Mo2 N4 Nb1 Zr1 (#25) was studied in TM, where its D(E) averaged from about 0.2 eV below to about 0.2 eV above EF equals 0.283 states/eV per atom.